DFT results

In0.625Al0.375As0.9375Sb0.0625/In0.75Ga0.25As on InAs0.9375Sb0.0625(110)
functional: HSE06+SOC
conduction band offset of In0.75Ga0.25As with respect to In0.625Al0.375As0.9375Sb0.0625: -0.404 eV
valence band offset of In0.625Al0.375As0.9375Sb0.0625 with respect to In0.75Ga0.25As: -0.101 eV
calculated Eg(In0.625Al0.375As0.9375Sb0.0625): 0.611 eV
calculated Eg(In0.75Ga0.25As): 0.106 eV